Computed values

Mo diffusion along the coincidence interface of Rh(111) with Ti-terminated TiN(111), matched at 16:13 surface cells, rotated by 13.9°, TiN strained by -0.4% and -0.4%
functional: PBEsol
remark: the same calculation in r2SCAN missed its lab check; an idealized interface; metastable, as the host can rebuild around the defect
energy difference between the substitutional Mo–vacancy pair on Rh sites and the most stable state of Mo there: 1.51 eV